DFT (r2SCAN) run on Sc3Rh4Ga (space group R-3m) finished: net magnetic moment μ = 0.0 Bohr magnetons per atom
hybrid DFT (HSE06) run on monoclinic LaPtO3 (space group P2_1/c) finished: calculated direct band gap = 2.52 eV
r²SCAN+rVV10 run on Si4TeSe3 (space group Pmn21) finished: net magnetic moment μ = 0.0 Bohr magnetons per atom
DFT (r2SCAN) run on orthorhombic Ho5AsS4 (space group Immm), (010) slab finished: E_surf = 0.7 J/m^2
DFT (r2SCAN) run on tetragonal WPd3 (space group I4/mmm) finished: bulk modulus B = 250 GPa
DFT (r2SCAN) run on monoclinic CrSb2S4Br (space group C2/m) finished: bulk modulus B = 29 GPa
DFT (r2SCAN) run on YMn2Ge2 (space group I4/mmm) finished: calculated density = 6.30 g cm⁻³, cohesive energy per atom = 4.26 eV/atom [expt.: density 6.63 g/cm³ (ThCr2Si2 type, powder, 293 K, from lattice constants, neutron diffraction)]
RPBE run on tetragonal Fe6SnGe (space group P4/mmm), (112) slab (remark: relaxed again to a c axis 13% shorter than its try's) finished: O adsorption energy (RPBE) = -0.497 eV
r²SCAN+rVV10 run on hexagonal Ge2Sb2Te5 (space group P-3m1) finished: atomic volume = 30 Å^3/atom
hybrid DFT (HSE06) run on triclinic Dy12Ge5S28 (space group P1) (remark: 4f levels left out) finished: calculated energy band gap = 1.9 eV
DFT (r2SCAN) run on RbInTe2 (space group I4/mcm) finished: shear elastic modulus = 11 GPa, E-modulus = 27 GPa
DFT (r2SCAN) run on CrGe2 (space group P6222) finished: shear elastic modulus = 58 GPa, E-modulus = 134 GPa
DFT (r2SCAN) run on tetragonal Mn3Co4Ge (space group P4/mmm) finished: net magnetic moment μ = 1.6 Bohr magnetons per atom
rev-vdW-DF2 run on cubic (SF6)7(TeF6) (space group Im-3m) finished: atomic volume = 15 Å^3/atom
DFT (r2SCAN) run on tetragonal BaAu12 (space group I4/mmm), (101) slab (remark: on the BaAu4 side of (101), O next to Au and Ba, H to Au) finished: r²SCAN barrier height Eb for dissociative chemisorption of gaseous H2O = 0.18 eV, dissociation barrier of adsorbed H2O (r2SCAN) = 0.96 eV, r2SCAN TS energy for H2O dissociation relative to the gas-phase molecule and clean surface = 0.181 eV, DFT-r2SCAN energy of side-by-side H2O dissociation products = -0.39 eV
DFT (r2SCAN) run on tetragonal Sr2Fe2OSe2F2 (space group I4/mmm), point defect Al_{i} (remark: with the framework broken) finished: single-atom aluminum binding energy in the host = -1.65 eV
the study of a defect (r²SCAN+rVV10, along one configuration coordinate) run on monoclinic Cu3Ga3Te4Se2 (space group C2), point defect Co_{Cu} finished: defect emission linewidth (FWHM) at T = 300 K = 0.16 eV
hybrid DFT (HSE06) run on orthorhombic Cu2CdGeSeS3 (space group Pmn2_1) finished: net magnetic moment μ = 0.0 Bohr magnetons per atom
the study of a defect (r²SCAN, against HSE06's band edges) run on monoclinic La2O2(O2) (space group C2/m), point defect H_{i} finished: defect formation energy for a midgap Fermi level, minimized over the allowed atomic chemical potentials = 0.35 eV
DFT (r2SCAN) run on monoclinic Ga24ZrSi5O48 (space group P2/m), (101) slab finished: E_surf = 0.8 J/m^2
DFT (r2SCAN) run on Sc2TiCo5B2 (space group P4/mbm) finished: atomic volume = 11 Å^3/atom
DFT (r2SCAN) run on tetragonal WSi2 (space group I4/mmm) finished: net magnetic moment μ = 0.0 Bohr magnetons per atom
DFT (r2SCAN) run on cubic Sc2Pd (space group Fd-3m) finished: bulk modulus B = 95 GPa
DFT (r2SCAN) run on SrSeO4 (space group I41/a) finished: bulk modulus B = 77 GPa
r²SCANh run on HgZn15Ge16O48 (space group R3) finished: calculated band-gap energy (incl. SOC) = 3.75 eV, calculated density = 6.53 g cm⁻³, decomposition energy (negative if stable) = 28 meV per atom
DFT (r2SCAN) run on cubic Ni3O4 (space group Fd-3m) finished: shear elastic modulus = 64 GPa, E-modulus = 175 GPa
r²SCAN+rVV10 run on rhombohedral Ca4ZnO5 (space group R-3m) finished: atomic volume = 13 Å^3/atom
RPBE run on rhombohedral MnNi4Zn3 (space group R-3m), (01-18) slab, slab: large finished: H adsorption energy (RPBE) = -0.56 eV, S adsorption energy (RPBE) = -2.03 eV, DFT-RPBE ΔΔE_ads(H − S) = 1.48 eV
r²SCAN (on a learned potential's structures, which DFT didn't relax again where its forces were small, with any size correction from that potential's own relaxations) run on orthorhombic SrSnO3 (space group Pnma) finished: lowest energy barrier for long-range migration of interstitial Cu = 0.957 eV
r²SCAN+rVV10 run on RbErZnTe3 (space group Cmcm) (remark: 4f moments left out) finished: net magnetic moment μ = 0.0 Bohr magnetons per atom
r²SCAN+rVV10 run on Sc4TaN5 (space group Immm) finished: atomic volume = 11 Å^3/atom
r²SCAN+rVV10 run on monoclinic PTe16Se7O56 (space group Cm), (22-1) slab finished: E_surf = 0.5 J/m^2